- disordered RuO₂ layer on Ru(0001), with 3.8 OH per nm² (a model of ruthenium's native oxide), MoOCl4 adsorbed, 1.57 nm² cell: rev-vdW-DF2//r2SCAN+rVV10 (remark: not checked against measurements; includes a rearrangement of the surface; its electronic state is in doubt; one patch of a glass that a learned potential made) molecular adsorption energy (negative if bound) -1.90 eV
- dissociative electron attachment to gas-phase (SiF₃)₂O yielding SiF₃OSiF₂⁻ + F, parent molecule: hexafluorodisiloxane: ωB97M-V//ωB97X-D3(BJ) (remark: not checked against measurements) minimum energy thermochemically required for the reaction at 0 K 4.16 eV
- amorphous SiO₂ surface with an OH density of 4.1 nm⁻², reaction O-H* + HfCp2Me2 → O-Hf(C5H5)2Me* + CH4 (HfCp2Me2 = bis(cyclopentadienyl)dimethylhafnium) at a full inhibitor layer of bis(dimethylamino)dimethylsilane (bound by SiMe2(NMe2)2 + H* → SiC4H12N* + C2H7N; 2.1 per nm²), 1.45 nm² cell, gas at 10 Pa: transition-state theory on r2SCAN+rVV10 (remark: not checked against measurements; one patch of a glass that a learned potential made; the slab has a lower form; with estimated vibrations) Arrhenius activation energy at 250 °C, relative to the adsorbed state 1.45 eV, log10 of the prefactor of the reaction from the adsorbed state in s⁻¹ at 250 °C 11.4, log10(k/s⁻¹) from the adsorbed state at 250 °C -2.6, log10 k_r (reverse reaction, k_r in s⁻¹) at 250 °C -6.2, log10 of the probability of reaction per gas-surface collision at 250 °C -13.4
- reaction Zr(N(CH3)2)2* + H* → Zr(N(CH3)2)* + HN(CH3)2* on Si-terminated ZrSi2(021) (axes c < a < b): RPBE//rev-vdW-DF2 (remark: this method puts whole depositions too far uphill) ΔE_rxn (species adsorbed separately) 0.16 eV
- β-silicon nitride, nearest-neighbor P_Si–Mg_Si pair, charge -1: r2SCAN meta-GGA (remark: such values missed their lab check) N 1s E_B(defective) − E_B(pristine) in the initial-state picture for an atom 3.3 Å from the defect centre -2.27 eV, Si 2p binding-energy shift from the defect-free crystal in the initial-state approximation (average of 2 atoms 3.3 Å from the defect center) -0.10 eV, Si 2p binding-energy shift from the defect-free crystal in the initial-state approximation (average of 2 atoms 3.4 Å from the defect center) -1.03 eV, N 1s E_B(defective) − E_B(pristine) in the initial-state picture for an atom 3.4 Å from the defect centre -0.46 eV, Si 2p E_B(defective) − E_B(pristine) in the initial-state picture for an atom 3.9 Å from the defect centre -0.06 eV, Si 2p binding-energy shift from the defect-free crystal in the initial-state approximation (average of 2 atoms 4.0 Å from the defect center) -1.00 eV
- BPSG oxide with atomic ratios B/Si = 3/14 and P/Si = 2/14 (simulation cell Si₂₈B₆P₄O₇₅), reaction P=O + HF → P(F)-OH of one molecule with one P=O bond, at one 1.45 Å bond picked for a low transition state, with the attacked P bonded to 4 O, and the double bond's O to 1 P, in the product: r2SCAN+rVV10 (remark: the glass is a bond-switching model) QTAIM charge of the attacked P center 3.80 e, q_Bader(double-bond O) -1.39 e, Bader charge on the F atom of the molecule -0.83 e, Bader effective charge of the H atom that undergoes transfer 0.67 e
- near-interface oxygen vacancy at SiO₂/4H-SiC(11̄00), 4.6 Å into the amorphous SiO2 from interface 2, at a site bonded to 2 Si: HSE06 hybrid DFT (remark: one site in one model; one charge is only metastable; this method missed its lab check; includes rebonding) vertical (-2 → -1) level relative to the valence band maximum of 4H-SiC 2.31 eV, E_rel (q: -2 → -1, after the vertical transition) 1.53 eV, configuration-coordinate difference ΔQ between the -1 and -2 charge states 11.4 amu^½ Å
- bare Ru(0001) versus methylated amorphous SiO₂ (a model of SiOCH), with 2.8 Si-CH₃ and 1.4 OH per nm², initial uptake of RuO4 after the inhibitor 2,2,6,6-tetramethyl-3,5-heptanedione (enol) (100 Pa; a full layer wherever it stays), precursor at 10 Pa: transition-state theory on optB88-vdW//r2SCAN+rVV10 (no better than guessing on published processes) (remark: r2SCAN+rVV10 missed its lab check on sticking probabilities; first steps on ideal surfaces, not a film's selectivity; one patch of a glass that a learned potential made; the slab may have a lower form; this approach missed its lab check on selectivity; uptake on Ru(0001) is rough; uptake on SiOCH may be too low) orders of magnitude by which uptake on Ru(0001) is faster than on SiOCH at 150 °C 12.0, orders of magnitude by which uptake on Ru(0001) is faster than on SiOCH at 250 °C 10.5, orders of magnitude by which uptake on Ru(0001) is faster than on SiOCH at 350 °C 9.5
- Cu2O(100) with 5.6 bridging OH per nm² (a model of copper's native oxide), MoCl5 adsorbed on a full inhibitor layer of ethanol (bound by EtOH + OH* → C2H5O* + H2O; 5.6 per nm²), less one molecule per cell,, 1.43 nm² cell: r2SCAN+rVV10 (remark: not checked against measurements) molecular adsorption energy (negative if bound) -1.93 eV
- ceria (Fm3̄m), fluorite-type structure, in tension along [110], other stresses relaxed: RPBE (remark: not checked against measurements; in r2SCAN an instability sets in before the peak) engineering tensile strain at peak stress 25 %
- gas-phase reaction GeBr → Ge + Br: a collision-limit estimate on PBE0-D3(BJ) (remark: not checked against measurements) upper bound on log10(k∞/s⁻¹) at 200 °C -23.1, upper bound on log10(k∞/s⁻¹) at 300 °C -16.6, upper bound on log10(k∞/s⁻¹) at 400 °C -12.0
- bare (010) surface of NiSi (space group Pnma, b < a and b < c), Mo atom (bonded to 6 F) of intact adsorbed MoF6, coverage 0.89 per nm²: r2SCAN+rVV10 (remark: the thin slab distorts; the surface is metastable, as it has a lower form; partly dissociated, with a bond stretched by over 18%; at best metastable, as a reacted form is lower) smallest bonded Mo–F distance 1.86 Å, length of the longest molybdenum–fluorine bond 2.24 Å, vertical position with respect to the top non-H surface atom prior to adsorption 3.0 Å